Formula & Symmetry & Method & Computed band gap with SOC [eV] & measured \\
\hline
ordered Al$_{0.5}$Ga$_{0.5}$As & P$\bar{4}$m2 & dielectric-dependent hybrid r²SCAN & 1.88 & - \\
BTO (BaTiO$_3$) & P4mm & dielectric-dependent hybrid r²SCAN & 3.67 & BaTiO3 (tetragonal perovskite): band gap 3.2 eV (approximate value) \\
tellurium (Te) & P3$_1$21 & HSE06 & 0.42 & Te (trigonal): band gap 0.33 eV (300 K, direct) \\
cadmium silicon arsenide (CdSiAs$_2$) & I$\bar{4}$2d & HSE06 & 1.47 & band gap 1.52 eV (chalcopyrite, 300 K, direct, undoped) \\
copper indium diselenide (CuInSe$_2$) & I$\bar{4}$2d & HSE06 & 0.74 & band gap 1.05 eV (chalcopyrite) \\
cadmium selenide (CdSe) & F$\bar{4}$3m & HSE06 & 1.40 & band gap 1.71 eV (zinc blende) \\